DFT (r2SCAN) run on orthorhombic Ag3CuSn2 [Immm, #71] finished: density of states N(E) averaged over approximately EF ± 0.2 eV = 0.319 states/eV per atom
DFT-PBEsol run on fct CoPt, (110) surface, 9.4 Å film finished: density of states N(E) averaged over approximately EF ± 0.2 eV = 1.415 states/eV per atom, spin polarization near the Fermi level = -67.44 %, largest atomic spin magnetic moment = 2.009 μ_B
DFT (r2SCAN) run on tetragonal LaIr2Si2 [I4/mmm, #139], (100) surface, 6.2 Å film finished: density of states N(E) averaged over approximately EF ± 0.2 eV = 0.570 states/eV per atom
DFT-PBEsol run on TiAl [P-6m2] finished: density of states N(E) averaged over approximately EF ± 0.2 eV = 1.254 states/eV per atom, mean Fermi speed = 2.959 10⁵ m/s
DFT-PBE run on tetragonal TiTaC2 [P4/mmm, #123], (110) surface, 11.0 Å film finished: density of states N(E) averaged over approximately EF ± 0.2 eV = 0.325 states/eV per atom
DFT-PBEsol run on tetragonal TaNbC2 [P4/mmm, #123], (110) surface, 4.4 Å film (remark: doubtful) finished: density of states N(E) averaged over approximately EF ± 0.2 eV = 0.376 states/eV per atom
rev-vdW-DF2 run on MnSSe [P2/m], sheet, 1 layer finished: density of states N(E) averaged over approximately EF ± 0.2 eV = 0.427 states/eV per atom, spin polarization near the Fermi level = -43.38 %, largest atomic spin magnetic moment = 2.693 μ_B
DFT-PBE run on cubic AgSe [F-43m, #216], (110) surface, 10.3 Å film finished: density of states N(E) averaged over approximately EF ± 0.2 eV = 0.876 states/eV per atom